First-principles data

h-BN in P63/mmc, C on B's site next to Si on B's site, at the measured lattice, charge +1, spin 1/2, about C1 symmetry, nucleus: N with 2 B at 1.43 to 1.44 Å and 1 Si at 1.68 Å, 1.68 Å from the atom with the most spin; r2SCAN on HSE06 geometries (remark: in a test radical the isotropic part was over 25% off the all-electron value); ¹⁴N isotropic hyperfine coupling constant 20.0 MHz; ¹⁴N dipolar HFCC A_dip (A∥ = A_iso + 2A_dip) 3.91 MHz
wurtzite AlN in P63mc, Zn on Al's site next to Zr on Al's site, charge +1, spin 1/2, about Cs symmetry, nucleus: N with 3 Al at 1.85 to 1.88 Å and 1 Zn at 1.96 Å, 3.3 Å from the atom with the most spin, mean of 2 alike; PBEsol on HSE06 geometries; ¹⁴N isotropic hyperfine coupling constant 1.55 MHz; ¹⁴N dipolar HFCC A_dip (A∥ = A_iso + 2A_dip) 3.19 MHz; ¹⁴N quadrupole coupling constant e²qQ/h 1.07 MHz; integrated spin magnetization in the atom's Voronoi volume 0.063 electrons
wurtzite GaN in P63mc, Al on Ga's site next to Be on Ga's site, charge 0, spin 1/2, about Cs symmetry, nucleus: N with 1 Al at 1.90 Å and 3 Ga at 1.96 Å, 2.91 Å from the atom with the most spin; HSE; ¹⁴N isotropic hyperfine coupling constant 4.17 MHz; ¹⁴N dipolar HFCC A_dip (A∥ = A_iso + 2A_dip) 2.37 MHz; ¹⁴N quadrupole coupling constant e²qQ/h -0.74 MHz; electric field gradient asymmetry parameter 0.20; integrated spin magnetization in the atom's Voronoi volume 0.040 electrons; atomic s spin population ρ_s (PAW sphere) 0.002 electrons